Computed values

r2SCAN gives RbAgS3 [No. 15] a hole mass (harmonic mean over directions) of 1.686 m_e.
HSE12s predicts that CaZrO3 [No. 148] (remark: doubtful) has a hole mass (harmonic mean over directions) of 2.404 m_e.
mBEEF gives Sr4SbTe2Cl [No. 139] a hole mass (harmonic mean over directions) of 0.554 m_e.
r2SCAN gives Er2Zr2O7 [No. 12] (remark: doubtful) a hole mass (harmonic mean over directions) of 8.136 m_e.
r2SCAN predicts that RhAsP [No. 4] (remark: doubtful) has a hole mass (harmonic mean over directions) of 0.486 m_e.
MGGAC gives Ga2AlAsTe2S [Cm] a hole mass (harmonic mean over directions) of 0.491 m_e.
AK13 gives YInSe2S [No. 8] (remark: doubtful) a hole mass (harmonic mean over directions) of 1.074 m_e.
PBEsol gives Sc4Ga2Ge3O15 [Cc] (remark: doubtful) a hole mass (harmonic mean over directions) of 3.347 m_e.
HISS predicts that Pb2AuI7 [No. 2] (remark: doubtful) has a hole mass (harmonic mean over directions) of 0.679 m_e.
vdW-DF-cx gives Li4Sr2AsPH2 [Amm2] a hole mass (harmonic mean over directions) of 0.399 m_e and an energy of mixing from Li2SrAsH and Li2SrPH in the Cmcm structure of 1.372 meV/atom.
WC gives Mg2Zn3S3Te2 [R3m] a hole mass (harmonic mean over directions) of 0.303 m_e.
r2SCAN predicts that Ca4MgTe5 [No. 166] has a hole mass (harmonic mean over directions) of 0.396 m_e.
r2SCAN predicts that Sr3CaGe2O8 [Amm2] (remark: doubtful) has a hole mass (harmonic mean over directions) of 1.364 m_e.
rVV10 gives a sheet of Nb2Sn3S6Se4 [No. 8] (layer count 2) (remark: doubtful: the gap is so narrow that the bands may be inverted) a hole mass (harmonic mean over directions) of 0.394 m_e.
PBEsol predicts that Na5HCl4 [No. 139] has a hole mass (harmonic mean over directions) of 2.858 m_e, a shear modulus (Hill average) of 15.44 GPa, a Young's modulus (Hill average) of 38.41 GPa, an elastic constant C11 of 44.58 GPa and an elastic constant C12 of 19.52 GPa.
TASK predicts that SnPbGe4Si10 [No. 38] has a hole mass (harmonic mean over directions) of 0.158 m_e and a median energy of the optical transitions of 4.280 eV.
PBEsol gives ordered Sc0.2In0.6Ga0.2N [No. 44] a hole mass (harmonic mean over directions) of 0.613 m_e, a shear modulus (Hill average) of 53.85 GPa, a Young's modulus (Hill average) of 143.8 GPa, a Poisson's ratio (Hill average) of 0.335 and a longitudinal speed of sound in a polycrystal of 5.957 km/s.
LDA (VWN) gives Hf3S4Se2 [No. 157] a hole mass (harmonic mean over directions) of 0.302 m_e.
r2SCAN+rVV10 gives ordered MoS0.5Te0.75Se0.75 [No. 6] a hole mass (harmonic mean over directions) of 1.141 m_e, a shear modulus (Hill average) of 34.11 GPa, a Young's modulus (Hill average) of 82.71 GPa, an energy of mixing from Mo2STe3 and Mo2SSe3 in the Pmn21 structure of 17.61 meV/atom and a Poisson's ratio (Hill average) of 0.212.
r2SCAN predicts that B-type Y2O3 has a hole mass (harmonic mean over directions) of 1.354 m_e.
HLE16 gives Al3GaC3 [No. 6] a hole mass (harmonic mean over directions) of 0.677 m_e and a median energy of the optical transitions of 5.912 eV.
HSE06 gives Rb2SnBr5Cl [No. 107] (remark: doubtful) a hole mass (harmonic mean over directions) of 1.242 m_e.
HISS+SOC gives SnZnHg2S4 [No. 111] a hole mass (harmonic mean over directions) of 0.660 m_e.
LDA predicts that KNaPH [No. 156] has a hole mass (harmonic mean over directions) of 0.981 m_e.
r2SCAN predicts that ordered PtSn0.75Ge0.25Se [No. 1] has a hole mass (harmonic mean over directions) of 0.318 m_e and an energy of mixing from PtSnSe and PtGeSe in the Pca21 structure of 15.76 meV/atom.
r2SCAN+rVV10 gives a sheet of NiV2F12 [No. 2] (layer count 2) (remark: doubtful) a hole mass (harmonic mean over directions) of 8.246 m_e.
rVV10 predicts that a sheet of Pb2GeBr6 [No. 162] (layer count 2) has a hole mass (harmonic mean over directions) of 2.638 m_e.
r2SCAN+D3(BJ) predicts that a sheet of ZnTe [No. 166] (1L) has a hole mass (harmonic mean over directions) of 0.247 m_e.
PBEsol gives Sc2CrH6 [No. 225] a hole mass (harmonic mean over directions) of 3.250 m_e, a shear modulus (Hill average) of 80.38 GPa, a Young's modulus (Hill average) of 194.6 GPa, an elastic constant C11 of 265.2 GPa and an elastic constant C12 of 35.40 GPa.
LDA gives CrPO5 [P4/n] (remark: doubtful) a hole mass (harmonic mean over directions) of 4.779 m_e.
PBEsol predicts that ordered In0.6Al0.4P [No. 8] has a hole mass (harmonic mean over directions) of 0.245 m_e, a shear modulus (Hill average) of 37.04 GPa, a Young's modulus (Hill average) of 95.30 GPa, a Poisson's ratio (Hill average) of 0.286 and a Vickers hardness (empirical estimate) of 5.593 GPa.
rev-vdW-DF2 gives SbNSe [P21/c] a hole mass (harmonic mean over directions) of 0.265 m_e.